DFT results

Compound, Space group, Case, Functional, Remark, Result
Cs2NaMnH6, P-3m1, "neutral H vacancy, 30-atom cell, from the pure elements", vdW-DF-cx, doubtful: it includes the strain energy of another functional's geometry, defect formation energy 1.21 eV
orthorhombic NiGa2Al, "Cmcm, No. 63", -, PBEsol, -, lowest optical phonon at the zone centre (negative if imaginary) 102.2 cm⁻¹